DFT results

gas-phase dissociative electron attachment e⁻ + MgH(OEt) → MgH + OEt⁻ by PBE0-D3(BJ)//ωB97X-D3(BJ) (remark: not checked against measurements) => thermochemical threshold energy at 0 K 2.37 eV
low-density non-crystalline InGaZnO4 (mass density 4.75 g/cm³), O atom (bonded to 2 Ga and 1 Zn; 3.79 Å from the defect) at interstitial H (charge -1; as a hydroxyl; nearest metals Zn at 2.5 Å, In at 2.8 Å, Ga at 2.9 Å, In at 2.9 Å and Ga at 3.5 Å) by LAK on r²SCAN geometries (remark: such values missed their lab check; a learned potential made the glass; it may ionize in a larger cell; metals trap two of the electrons, and in HSE06 such forms are almost never as stable as charge +1; includes a lasting rearrangement of the glass) => quadrupole coupling C_Q of ¹⁷O 4.82 MHz
gas-phase conversion of TaF5 to Ta(SiH3)F4 via silylation by Si2H6 with release of SiH3F by ωB97X-D3(BJ) => reaction entropy at 298 K and 1 bar 21.3 J/(mol K), zero-point contribution to the reaction enthalpy 1.5 kJ/mol
gaseous SiMe(OH)⁻, doublet, anion of: hydroxo(methyl)silicon by ωB97X-D3(BJ) (remark: more diffuse functions might bind the anion more; the ion is at best metastable) => zero-point energy 1.334 eV, lowest harmonic wavenumber 159 cm-1, highest harmonic wavenumber 3911 cm-1
nickel monoaluminide (Pm-3m, No. 221), free-standing wire, 0.47 nm across and running along [110],, modeled as a periodic Al3Ni3 cell of 6 atoms by PBEsol on rescaled r²SCAN geometries (remark: not checked against measurements) => excess energy over the bulk crystal (0 K) 1.617 eV/atom, excess energy per nominal surface area (0 K) 2.60 J/m²
uncovered, distorted (100) face of TaN in its cubic phase, reacted SiH4 (split into SiH2 (on N and Ta) and 2 × H (on Ta)), 0.65 nm⁻² coverage by r²SCAN on r²SCAN+rVV10 geometries (remark: the thin slab distorts; the surface is metastable, as it has a lower form; other products may be lower) => work function with the adsorbate 3.64 eV
(Mg, Ta)-codoped w-AlN with Mg on 8.33% and Ta on 4.17% of cation sites, no applied stress, one quasirandom Al42Mg4Ta2N48 supercell, single-domain homogeneous reversal by way of the h-BN-type structure by DFT (LDA) (remark: the same calculation in r2SCAN+rVV10 missed its lab check; real films switch at far lower fields) => intrinsic coercive field from the path's steepest slope (forward) 20.7 MV/cm, intrinsic coercive field from the path's steepest slope (backward) 21.2 MV/cm
(2×2)-O/Ru(0001) (0.25 ML, hcp hollow), O atom (bonded to C, and to Ru of the surface) of intact adsorbed benzaldehyde, 0.99 nm⁻² coverage by RPBE ΔSCF on r²SCAN+rVV10 geometries (remark: its lab check passed, but had no case like this; a bond of the surface opens) => core-level O 1s binding energy (from the Fermi level, calibrated to one measured line) 530.37 eV